Calculated properties

Na6SbPS8 (space group P-4, #81)
functional: PBE
me*: 0.58 m_e

Rh2ThSi2 (space group I4/mmm, #139), (100) facet, 4.1 Å thick film
functional: PET-MAD-S 1.6 (machine-learned potential)
surface energy: 1.87 J/m^2

ordered Mg0.25Zn0.75GeO3 (space group C2, #5)
functional: PBEsol
ρ: 5.254 g/cc
mean distance to the closest neighbouring atom: 1.807 Å
lattice constant a: 9.713 Å
unit-cell edge length b: 9.037 Å
lattice parameter c: 5.182 Å
interaxial angle β in the conventional cell: 102.3 degrees

CeFe2Si2 (space group I4/mmm), (101) surface, 7.3 Å film
functional: PET-OMat-S (machine-learned potential)
surface energy: 2.02 J/m^2

B2 GaCo, (110) facet, 10.2 Å thick film
functional: r2SCAN+rVV10
work function: 4.98 eV

RhCo (space group P-6m2), (11-20) surface, 6.5 Å film
functional: PBEsol
mean distance to the closest neighbouring atom: 2.447 Å
film thickness measured between the outermost atomic centers: 5.185 Å
minimum distance between any two atoms: 2.366 Å

bcc indium, (001) facet, 11.2 Å thick film
functional: LDA+SOC
remark: doubtful
electronic density of states near the Fermi level (within about 0.2 eV): 0.511 states/eV per atom

Mo2Ta2CN3 (space group P3m1, #156), V_Mo^{0} (site 1 of 2), 32-atom supercell
functional: PBEsol
avg. 1NN radial relaxation around the defect (+ outward, − inward): 0.083 Å
largest host-atom relaxation distance: 0.177 Å

AlIn2AsSb2 (space group P3m1, #156), Mg_In (next to 3 As and 1 Sb), 12.5% Mg doping
functional: PBE
lattice constant a: 4.456 Å
lattice parameter c: 11.05 Å
mean dopant–neighbour distance over the 4 closest atoms: 2.698 Å
volume change per atom: -1.070 %

Zn3Ge (space group I4/mmm, #139), (100) facet, 6.0 Å thick film
functional: PBE
remark: doubtful
electronic density of states near the Fermi level (within about 0.2 eV): 0.382 states/eV per atom

ordered SnS1.5Se0.5 (space group Cm, #8), atomically thin sheet, 4 monolayers
functional: PBE+D3(BJ)
remark: doubtful: the cell may not be fully relaxed
cleaving energy: 0.35 J/m^2

antifluorite sodium oxide, Mg_Na, substitution level 1/32
functional: r2SCAN
lattice constant a: 5.511 Å
mean dopant–neighbour distance over the 4 closest atoms: 2.079 Å
volume change per atom: 0.739 %

aluminum sulfide (space group R-3c, #167), (10-11) facet, 7.5 Å thick film
functional: r2SCAN+D4
VBM depth below vacuum: 7.18 eV

BiScSb2Te6 (space group Cm, #8), atomically thin sheet, 2 monolayers
functional: HSE06
remark: doubtful
VBM depth below vacuum: 5.73 eV

hexagonal tungsten mononitride (space group P-6m2, #187), (11-20) facet, 5.7 Å thick film
functional: PBEsol
mean distance to the closest neighbouring atom: 2.092 Å
film thickness measured between the outermost atomic centers: 4.107 Å
minimum distance between any two atoms: 2.072 Å

ordered Sn0.75Si0.25 (space group I-42d, #122)
functional: PBEsol
electronic density of states near the Fermi level (within about 0.4 eV): 0.469 states/eV per atom
alloy formation energy referenced to the I41/amd phases of tin and silicon: 86.88 meV atom⁻¹

breithauptite (NiSb) (space group P63/mmc), Sn substituting for Sb, 1 in 16
functional: PET-OMAD-S (machine-learned potential)
substitutional energy: -0.08 eV

2H-WSSe (space group P63mc, #186), atomically thin sheet, 2 monolayers
functional: r2SCAN
me*: 0.33 m_e

TiSi2C3 (space group I-4m2, #119), V_Ti^{0}, 54-atom supercell
functional: PW91
remark: doubtful: the moment doesn't fit the electron count, so bands are partly filled on this k-mesh
total spin moment per cell: 0.962 μB
highest spin magnetic moment among all atomic sites: 0.059 μB

ordered Hf0.75Ti0.25O2 (space group C222, #21)
functional: MACE-MPA-0 (machine-learned potential)
V/N: 13.6 Å³/atom

ordered PtS0.25Se1.75, vanadium atom occupying a Pt lattice site (site 1 of 3) in a sheet, substitution level 1/8
functional: PBEsol
total spin moment per cell: 1 μB
highest spin magnetic moment among all atomic sites: 1.055 μB

BiSbSeTe2 (space group R3m, #160), atomically thin sheet, 2 monolayers
functional: LDA
remark: doubtful
electron affinity (EA): 5.31 eV

Ru7B3 (space group P63mc, #186), C_B, 8.33% C doping
functional: r2SCAN
electronic density of states near the Fermi level (within about 0.4 eV): 0.816 states/eV per atom

MgZnSSe (space group P3m1), (11-20) surface, 6.1 Å film
functional: SCAN
calculated E_gap: 3.13 eV